PtCoTi in P4/nmm, No. 129 by DFT-r2SCAN => energy of formation -0.6 eV per atom
PtSe in P4<sub>2</sub>/mmc, No. 131 by DFT-r2SCAN => energy of formation -0.4 eV per atom
NaAsS<sub>2</sub> in P2<sub>1</sub>/c, No. 14 by r2SCAN+rVV10 => energy of formation -0.7 eV per atom
ordered Hf<sub>0.75</sub>Zr<sub>0.25</sub>N in Pm-3m, No. 221 by DFT-r2SCAN => energy of formation -1.9 eV per atom
Y3Fe2Si3 in Cmcm by DFT-r2SCAN => energy of formation -0.6 eV per atom
alpha-CrCdO<sub>4</sub> by DFT-r2SCAN => energy of formation -1.7 eV per atom
Nd2ThSi4 in Immm by DFT-r2SCAN => energy of formation -0.8 eV per atom
popovite (Cu<sub>5</sub>O<sub>10</sub>As<sub>2</sub>) by r2SCAN+U => energy of formation -1.1 eV per atom
WSrN<sub>3</sub> in P2<sub>1</sub>/c, No. 14 by DFT-r2SCAN => energy of formation -0.8 eV per atom
Fe<sub>2</sub>O<sub>5</sub>Te in P2<sub>1</sub>/c, No. 14 by r2SCAN+U => energy of formation -1.5 eV per atom
Mn<sub>3</sub>Li<sub>2</sub>O<sub>7</sub> in P-1, No. 2 by DFT-r2SCAN => energy of formation -2.1 eV per atom
TaVP in Pnma by DFT-r2SCAN => energy of formation -0.9 eV per atom
Bi<sub>6</sub>Rh<sub>7</sub>Ca<sub>4</sub> in Im-3m, No. 229 by DFT-r2SCAN => energy of formation -0.6 eV per atom
sodalite-type Al<sub>6</sub>Ca<sub>4</sub>O<sub>12</sub>Te by DFT-r2SCAN => energy of formation -3.2 eV per atom
stannite HgCu<sub>2</sub>SiTe<sub>4</sub> in I-42m, No. 121 by r2SCAN+rVV10 => energy of formation -0.1 eV per atom
Hf3RuRh4 in Pbam by DFT-PBEsol => energy of formation -0.8 eV per atom
Pd<sub>7</sub>Mn<sub>3</sub> in C2/m, No. 12 by DFT-r2SCAN => energy of formation -0.4 eV per atom
V3N2 in Pmn21 by DFT-r2SCAN => energy of formation -1.1 eV per atom
Ir<sub>2</sub>ScB<sub>2</sub> in I4/mmm, No. 139 by DFT-r2SCAN => energy of formation -0.8 eV per atom
Mg<sub>2</sub>SrP<sub>2</sub> in P-3m1, No. 164 by r2SCAN+rVV10 => energy of formation -1.2 eV per atom
Sr<sub>5</sub>B<sub>4</sub>TeO<sub>14</sub> in P4/mnc, No. 128 by DFT-r2SCAN => energy of formation -2.8 eV per atom
cubic ZrCaF<sub>6</sub> by DFT-r2SCAN => energy of formation -4.1 eV per atom
GdCuO2 in R-3m by r2SCAN+U+rVV10 => energy of formation -2.6 eV per atom
CeFe2H6 in Cmmm, orthorhombic by DFT-r2SCAN => energy of formation -0.3 eV per atom